First-principles data

Sr2Zn4Ge3Bi (P-4m2)
functional: r²SCAN
(ρλ)_max (worst transport axis): 256 ×10⁻¹⁶ Ω m²

Mg3ZrCd4 (P4/mmm, No. 123)
functional: r²SCAN
interband ε2 at 3 eV: 19
interband ε2 at 5 eV: 3.0

Hf3Al (Pm-3m)
functional: r²SCAN
unscreened Drude plasma energy: 3.63 eV
energy of the lowest plasmon mode: 16.87 eV
solar absorptance of an opaque sample: 38 %
visible light transmission (VLT) through a 10 nm film: 16 %
average interband contribution to Im(ε) in the 800–2500 nm range: 49

MnCoRhAl (F-43m)
functional: r²SCAN
mean atomic volume: 12.9 Å³ per atom

C28H40NiO2P2 (P-1)
functional: r²SCAN+rVV10
stiffness coefficient c44: 5.7 GPa
stiffness coefficient c55: 7.2 GPa
stiffness coefficient c66: 7.0 GPa
stiffness coefficient c14: -1.3 GPa
stiffness coefficient c15: -0.6 GPa
stiffness coefficient c16: -1.6 GPa

NbCuSi2 (P4/nmm, No. 129)
functional: r²SCAN
real part of the dielectric constant at a wavelength of 633 nm: 19
imaginary part of the dielectric function at 633 nm: 27

ScNb5C6 (C2/m, No. 12)
functional: r²SCAN
(ρλ)_max (worst transport axis): 14.1 ×10⁻¹⁶ Ω m²

Na2SnGeO5 (P4/nmm, No. 129)
functional: r²SCAN
formation enthalpy: -1.88 eV atom⁻¹